| Compound | Space group | Case | Theory | Remark | Result |
|---|---|---|---|---|---|
| Al-site Zn in the Σ5 (310)/[001] symmetric tilt GB of NiAl with the CsCl structure | - | 1.29 solute atoms per nm² | LAK + Landauer transport | the same calculation in r2SCAN missed its lab check on pure metals' clean boundaries; may not be converged | segregation-induced change in GB specific resistance -0.025 fΩ m²; specific resistance 0.570 fΩ m²; mean probability of electron backscattering at the interface 36.2 %; Landauer conductance divided by cross-sectional area 0.6361 ×10¹⁵ S/m² |
| vacant S site near the amorphous HfO2/monolayer MoS2 interface | - | 1.5 Å into the monolayer MoS2 from interface 2, at a site bonded to 3 Mo | r2SCAN+rVV10 | one site in one model; a broken-symmetry spin state; the same calculation in HSE06 missed its lab check | trap level Et(0/-1) measured from EV of the MoS2 monolayer 1.31 eV |
| amorphous InGaZnO4 | - | O atom (bonded to 2 In and 1 Zn; to 2 In and 1 Ga without the defect; 1.48 Å from the defect) at interstitial H (charge +1; as a hydroxyl; nearest metals Ga at 2.3 Å, Zn at 2.6 Å, In at 2.8 Å, In at 2.9 Å and In at 3.0 Å) | HSE06 on r2SCAN geometries | such values missed their lab check; a learned potential made the glass; includes a lasting rearrangement of the glass | ¹⁷O NMR quadrupolar coupling parameter C_Q 4.29 MHz |
| amorphous In-Ga oxide (In:Ga = 1:2) | - | O atom (bonded to 3 Ga; 2.31 Å from the defect) at an O vacancy holding one H (charge -1; as H on metal; the missing O was bonded to 4 Ga; nearest metals Ga at 1.7 Å, Ga at 2.0 Å, Ga at 2.2 Å, Ga at 2.2 Å and Ga at 3.3 Å) | r2SCAN meta-GGA | such values missed their lab check; a learned potential made the glass; it may ionize in a larger cell; metals trap two of the electrons, and in HSE06 such forms are almost never as stable as charge +1 | ¹⁷O NMR quadrupolar coupling parameter C_Q 4.88 MHz; asymmetry parameter η of the electric field gradient tensor 0.25 |
| bare, unpassivated NiSi(010) (space group No. 62, Pnma setting, b shortest) | - | surface Si atom (bonded to 4 Ni, and to O and Ru of the adsorbate; 0.2 Å above the adsorbate-free surface's top heavy atom) beside reacted RuO4 (split into O3Ru (on Ni and Si) and O (on Si)), coverage 0.89 per nm² | PBEsol ΔSCF on r2SCAN+rVV10 geometries | its lab check passed, but had no case like this; the thin slab distorts; the surface is metastable, as it has a lower form; other products may be lower | Si 2p3/2 BE (vs. EF, one-point calibration to experiment) 99.79 eV; XPS chemical shift of Si 2p3/2 from the substrate component 0.03 eV |
| two-atom system of uncharged Fe and Hf in free space | - | lowest electronic state found, spin-unrestricted | scalar-relativistic r2SCAN | - | ⟨S²⟩(R = 0.3 Å) 1.40; ⟨S²⟩(R = 0.35 Å) 6.01; ⟨S²⟩(R = 0.4 Å) 6.01; ⟨S²⟩(R = 0.45 Å) 2.01; ⟨S²⟩(R = 0.5 Å) 2.02; ⟨S²⟩(R = 0.6 Å) 2.02 |
| Nb4N3 | #139 | neutral point defect V(Nb), rich limits set by the pure elements or spontaneous vacancies, ignoring other compounds | PBEsol on r2SCAN geometries | not checked against measurements | formation energy under Nb-rich conditions 2.20 eV; formation energy under N-rich conditions 0.16 eV |
| the gas-phase dissociative electron attachment e⁻ + SnOCl2 → SnOCl + Cl⁻ | - | - | PBE0-D3(BJ)//ωB97X-D3(BJ) | not checked against measurements | thermodynamic threshold (T = 0 K) -0.78 eV |
| RuAl | Pm-3m | in biaxial tension in (111), equal strains in the plane, free along its normal | r2SCAN meta-GGA | run without spin, though a magnetic state lies lower at the highest stress | ρv² of the softest acoustic branch as q → 0 (ε_biaxial = 6%) 61.4 GPa; ρv² of the softest acoustic branch as q → 0 (ε_biaxial = 8%) 50.2 GPa |
| Ni3Si | #221 | diffusion of interstitial B, under 1 bar each of B2H6 and H2, as if the solution stayed dilute and no compound formed | PBEsol + harmonic transition-state theory on rescaled r2SCAN geometries and vibrations | not checked against measurements | base-10 logarithm of the permeability in atoms per meter per second at 100 °C -1.8 |
| Mo | #229 | substrate-free layer, 1.78 nm thick, parallel to the (110) plane, 8 atomic layers, 300 K, current along [1-1-1] | PBEsol + non-self-consistent spin-orbit coupling on rescaled r2SCAN geometries | not checked against measurements | Sharvin conductance per unit width with EF shifted by -0.2 eV 30.1 G₀/nm; Sharvin conductance per unit width with EF shifted by -0.1 eV 30.5 G₀/nm; Sharvin conductance per unit width with EF shifted by +0.1 eV 32.5 G₀/nm; Sharvin conductance per unit width with EF shifted by +0.2 eV 34.5 G₀/nm |
| amorphous HfO2 with 6.7×10¹⁴ OH/cm² | - | tetrakis(dimethylamido)hafnium adsorbed on a full inhibitor layer of pivalic acid (bound by tBuCOOH + OH* → C5H9O2* + H2O; 3.3 per nm²), less one molecule per cell,, 1.19 nm² cell | transition-state theory on rev-vdW-DF2//r2SCAN+rVV10 | not checked against measurements; one patch of a glass that a learned potential made; with estimated vibrations | activation energy of non-dissociative desorption at 250 °C (Arrhenius) 0.72 eV; log10 of the first-order rate constant for molecular desorption in s⁻¹ at 150 °C 10.5; log10 of the first-order rate constant for molecular desorption in s⁻¹ at 250 °C 12.2 |
| Zr2Si | #140 | 0.2 at.% excess Si | PBEsol + transition-state theory with r2SCAN vibrations | the same calculation in r2SCAN missed its lab check on diffusion in compounds; a lower path may exist | activation energy for net-transport (non-tracer) diffusion of Si in the basal plane at 300 °C 3.66 eV; common logarithm of the basal-plane net-transport diffusivity (not the tracer value) of silicon in cm²/s at 100 °C -51.2; common logarithm of the basal-plane net-transport diffusivity (not the tracer value) of silicon in cm²/s at 300 °C -34.0; common logarithm of the basal-plane net-transport diffusivity (not the tracer value) of silicon in cm²/s at 400 °C -29.2 |
| 2H-MoTe2 | #194 | point defect Si(Te) | r2SCAN+rVV10 with HSE06 band edges | a lower state may be missing | ZPL energy for hole capture by the -1 charge state 1.00 eV; E_rel (h⁺ capture at q = -1) 0.36 eV; mean phonon energy Eph for capture of a hole by the -1 charge state 21 meV; lower bound on the Huang–Rhys factor S for hole capture in charge state -1 17.0; classical barrier height Eb for nonradiative h⁺ capture at q = -1 0.28 eV; emission bandwidth at 300 K for hole capture by a center of charge -1 0.33 eV |
| InP | - | point defect S(P), in the growth that favours it most, with chemical potentials relative to the elements of -1.41 eV for S and -0.71 eV for P | r2SCAN+rVV10 with HSE06 band edges | not checked against measurements | formation energy E_f of the defect with charge +1 for a Fermi level at the top of the valence band -0.77 eV; E_form (EF at midgap) -0.06 eV |
| gaseous TiF3(NH3) | - | name: amminetrifluorotitanium | CCSD(T)//ωB97X-D3(BJ) | not checked against measurements | ionization energy (adiabatic) 7.19 eV; EA (vertical) 0.17 eV |
| La-substituted Pbca Hf0.5Zr0.5O2 (antipolar orthorhombic), La/(all cations) = 6.25%, compensating O vacancy site fraction = 1.56% | - | clamped to the polar phase's (001) plane at +1% biaxial strain, in its own lowest orientation, one quasi-random Hf15Zr15La2O63 cell | HSE06 on r2SCAN+rVV10 geometries | not checked against measurements | calculated E_gap (counting any defect levels) 5.17 eV |
| free-standing (111) slab of polar orthorhombic (Pca21) ZrO2 with 5 cation layers | - | polar axis c, with 3 HCl taken up on each face per 46 Å² cell | r2SCAN+rVV10 | not checked against measurements; it may have no barrier to the lower form; only metastable | mean cation–O bond length for 4-coordinate O on the negatively polarized surface 2.22 Å; avg. O Bader charge (bound to 4 cations, negative polar face) -1.34 e; avg. OH–cation bond length (CN 2, negative polar face) 2.15 Å; mean net charge from Bader analysis of OH with 2 cation neighbours on the polarisation's negative face -0.69 e; mean bond length ⟨d⟩ between H2O and its 1 cation neighbour on the face with negative bound charge 2.21 Å; average QTAIM charge of H2O with 1 cation neighbor at the surface with negative polarization charge 0.01 e |
| gaseous BH2(iPr) | - | name: isopropylborane | ωB97M-V without VV10//ωB97X-D3(BJ) | not checked against measurements | static isotropic electronic polarizability α_iso 8.11 Å³ |
| adsorbed SiF2 on Si-terminated CoSi2(111) | - | - | rev-vdW-DF2 | - | adsorption zero-point energy difference, adsorbed minus free state 0.06 eV; Bader charge on the adsorbate (net) 0.08 e; work function change upon adsorption at one adsorbate per 1.12 nm² 0.21 eV; highest-frequency harmonic mode of the adsorbate 859 cm-1 |
| gas-phase reaction Ru(C2H5)Cp(CO)2 + HOSiH2OSiH2OH → Ru(OSiH2OSiH2OH)Cp(CO)2 + C2H6 | - | second reactant: a molecular model of a pair of neighbouring silanols; surface modeled: silica | PBE0-D3(BJ)//ωB97X-D3(BJ) | not checked against measurements | ΔrH(298 K) -21.0 kJ/mol |
| 2-atom Ru cluster on Ru(0001), with a quarter layer of O in hcp hollows (2×2) | - | lowest form found, including any reaction with the surface | r2SCAN+rVV10 | this method missed its lab check; it reacts with the surface, and a lower structure may well be missing; the slab's magnetism may be an artefact | binding energy per atom relative to isolated adatoms (positive = bound) 0.86 eV; energy per atom above the bulk-metal reference 1.55 eV; cluster binding energy per atom with respect to atoms in vacuum (> 0 if bound) 5.12 eV |
| wurtzite AlN with Y on 16.7% of the cation sites | - | (0001) film at 0% biaxial strain, one quasi-random Al40Y8N48 cell | DFT-LDA | not checked against measurements | stiffened longitudinal acoustic velocity along c 9.10 km/s |
| one magnesium atom on an unsupported GaSe monolayer with one selenium vacancy on the upper side | - | - | HSE06+rVV10 on r2SCAN+rVV10 geometries | the same calculation in r2SCAN+rVV10 missed its lab check | adsorption energy at the most stable site, relative to the isolated atom (positive = bound) 2.04 eV; saddle-point energy for permeation relative to the free atom -0.15 eV; energy at the global minimum site vs. adatom on the pristine sheet -1.85 eV; ΔETS for passing through the sheet (ref. adatom on pristine sheet) 0.05 eV |